α-cristobalite SiO2(101) with 4.9 single silanols per nm², F atom (bonded to Sn; accepting an H bond from O; one of 2 alike) of intact adsorbed SnF4, coverage 0.61 per nm²; HSE06 ΔSCF on r2SCAN+rVV10 geometries (remark: not checked against measurements); E_B(F 1s) − E_B(F 1s, F bonded to Sn in SnF4 gas) -1.98 eV
monoclinic hafnium oxide, Sn(Hf)-F(O) complex, charge -1, on the O site with 3 Hf at 2.04 to 2.14 Å, atom: F with 2 Hf at 2.05 to 2.19 Å, 1 Sn at 2.38 Å and 2 O at 2.41 to 2.64 Å, part of the defect; HSE06 ΔSCF on r2SCAN geometries (remark: such values missed their lab check, which had only other elements); F 1s XPS chemical shift vs. F on the O site (q = +1) -1.19 eV
hydroxylated α-Al2O3 (0001) facet with bridge-bonded OH at a surface concentration of 15.3/nm², F atom (in F4P; bonded to P; F-P 1.55 Å; one of 2 alike) of reacted PF5 (split into F4HOP (with OH from the slab, with no bond to the surface) and F (on Al)), surface coverage 0.73 nm⁻²; r2SCAN ΔSCF on r2SCAN+rVV10 geometries (remark: not checked against measurements; other products may be lower); F 1s core-level shift vs. the mean of the non-equivalent P-bonded F sites in gaseous PF5 -2.14 eV; initial-state part of the F 1s shift (relative to F bonded to P in gaseous PF5, the mean over its unlike such atoms) -1.25 eV; final-state (screening) part of the F 1s shift (relative to F bonded to P in gaseous PF5, the mean over its unlike such atoms) -0.89 eV
amorphous InGaZnO4 with 6.9 OH per nm², F atom (in F5W; bonded to W; accepting an H bond from O; one of 4 alike) of the adsorbed product of the step O-H* + WF6 → O-WF5* + HF, coverage 0.86 per nm²; r2SCAN ΔSCF on r2SCAN+rVV10 geometries (remark: not checked against measurements; one small patch, and a learned potential made the glass; the surface is metastable, as it has a lower form; the product may have lower forms); E_B(F 1s) − E_B(F 1s, F bonded to W in WF6 gas) -3.43 eV; F 1s initial-state shift vs. W-bound F in WF6(g) -2.17 eV; screening contribution to the F 1s binding energy shift with respect to F bound to W in gaseous WF6 -1.26 eV
O-covered Mo(110) (0.50 ML, threefold sites, 2×1), F atom (bonded to 3 Mo of the surface) of reacted HF (split into F (on Mo) and H (on Mo)), surface coverage 0.89 nm⁻²; r2SCAN ΔSCF on r2SCAN+rVV10 geometries (remark: not checked against measurements; other products may be lower); chemical shift of the fluorine 1s binding energy relative to fluorine bonded to hydrogen in HF vapour, corrected by adding the work function of the adsorbate-free surface -4.49 eV; ΔBE_initial(F 1s) vs. F bonded to H in HF(g), with Φ of the adsorbate-free surface added 1.11 eV; electronic relaxation part of the work-function-corrected fluorine 1s XPS shift vs. F attached to H in HF vapour (Φ of the adsorbate-free surface added) -5.60 eV
Ru(0001), with a quarter layer of O in hcp hollows (2×2), F atom (bonded to N; one of 3 alike) of intact adsorbed NF3, coverage 0.99 per nm²; RPBE ΔSCF on r2SCAN+rVV10 geometries (remark: not checked against measurements; at best metastable, as a reacted form is lower); chemical shift of the fluorine 1s binding energy relative to fluorine bonded to nitrogen in NF3 vapour, corrected by adding the work function of the adsorbate-free surface -3.49 eV